{"formula": "trigonal Ru₃Hf₂Sc", "sg": "P3̄m1, No. 164", "xc": "r²SCAN", "number of 3d electrons per scandium atom in filled states": 1.8, "normalized first moment of the occupied Sc 3d projected density of states about E_F [eV]": -2.06, "number of 5d electrons per hafnium atom in filled states": 2.9, "normalized first moment of the occupied Hf 5d projected density of states about E_F [eV]": -2.50, "number of 4d electrons per ruthenium atom in filled states": 7.4, "normalized first moment of the occupied Ru 4d projected density of states about E_F [eV]": -2.19}
{"formula": "hexagonal Zn₂Ca", "sg": "P6₃/mmc, No. 194", "xc": "r²SCAN", "atomic volume [Å^3/atom]": 19.5}